NbIr3 (space group #221)
functional: optPBE-vdW
average DOS within approximately ±0.4 eV of the Fermi level: 0.461 states/eV per atom

Nb2Cu3Al (space group #194), Cu_Al^{×}, calculated in a cell of 36 atoms
functional: r2SCAN meta-GGA
average DOS within approximately ±0.4 eV of the Fermi level: 0.789 states/eV per atom
spin polarisation near the Fermi level: -36.86 %
total magnetic moment per cell: 10.84 μB
highest spin magnetic moment among all atomic sites: 0.752 μB

In3Te4 (space group R-3m), B substituting for Te (3-fold site), 1 in 16
functional: r2SCAN+rVV10
remark: doubtful
average DOS within approximately ±0.4 eV of the Fermi level: 0.214 states/eV per atom

Sc5ZrRh4 (space group #123)
functional: r2SCAN meta-GGA
average DOS within approximately ±0.4 eV of the Fermi level: 0.633 states/eV per atom